GFN1-xTB (tight binding) gives Al3 As2 Ga1 P2 (Amm2, No. 38) (-1.6% uniaxial deformation along [100]) a strain energy Es of 1.692 meV per atom and a uniaxial stress (tension positive) of -1.582 GPa. PET-OMat-S (machine-learned potential) gives Al2 In2 N3 Sb1 (Pm, No. 6) (+3% equibiaxial strain in (100)) a strain energy Es of 16.79 meV per atom and a half-trace of the in-plane stress tensor (compression negative) of 4.992 GPa. LDA predicts that NaCl-type gallium(III) antimonide has a formation energy per atom of 0.01 eV atom⁻¹. When GaSb (F-43m) is measured, the formation enthalpy is -41.84 kJ/mol (298 K). LDA predicts that Bi1 Ga1 O4 (Cmmm, No. 65) (remark: without LO-TO splitting) has a highest-frequency Γ mode without LO–TO splitting of 721 cm^-1. PBEsol gives Al7 Cu1 (P4/mmm, No. 123) (fixed AgAl₇ cell) (remark: doubtful) a D(E) averaged from about 0.2 eV below to about 0.2 eV above EF of 0.375 states/eV per atom. r2SCAN gives Co1 Ir1 Nb1 Ru1 (Pmmm, No. 47) (P = 4.5 GPa) (remark: without LO-TO splitting) a highest-frequency Γ mode without LO–TO splitting of 216 cm^-1. r2SCAN gives ferroelectric lithium metaniobate (-2% equibiaxial strain in (0001)) a strain energy Es of 6.359 meV per atom and a half-trace of the in-plane stress tensor (compression negative) of -4.974 GPa. HSE06 predicts that Al2 C2 Hf3 Ti1 (P3m1, No. 156) has a formation energy per atom of -0.78 eV atom⁻¹. r2SCAN gives NaLiCuPS4 (I-4) an εs of 8.3. r2SCAN predicts that Ga2O3 (R3m) has a calculated minimum vertical band gap of 2.701 eV. Experiment gives Ga2O3 (β, C2/m) a smallest direct gap of 4.9 eV (ARPES). r2SCAN+D3(BJ)-ATM gives Br2 Hf1 Se2 (C2/m, No. 12) (remark: doubtful) a hole conductivity effective mass (directional harmonic mean) of 1.638 m₀. PBEsol+D3 predicts that As1 Mg2 P1 Sr1 (P3m1, No. 156) (m/n superlattice, m = 1, n = 1) has a V/N of 23.4 Å³ per atom.